formula & space group & functional & effective magnetic moment of the free f ion at 300 K [Bohr magnetons] \\
\hline
M'-fergusonite europium orthotantalate & - & the free ion's multiplets & 3.1 \\
L21 GdAu2In & - & the free ion's multiplets & 7.9 \\
EuIrCu & Imma & the free ion's multiplets & 3.1 \\
CaSm3C & Pm-3m & the free ion's multiplets & 1.6 \\
cubic Laves phase EuIr2 & - & the free ion's multiplets & 3.1 \\
monoclinic europium(III) oxide & - & the free ion's multiplets & 3.1 \\
SmZnSn2 & P4/nmm & the free ion's multiplets & 1.6 \\
U3ZrN4S2 & P-3m1 & the free ion's multiplets & 3.7 \\
YbOI & P4/nmm & the free ion's multiplets & 4.5 \\
Sm2Bi & I4/mmm & the free ion's multiplets & 1.6 \\
NpCoP & P-6m2 & the free ion's multiplets & 2.9 \\
Eu(OH)2Cl & P21/m & the free ion's multiplets & 3.1 \\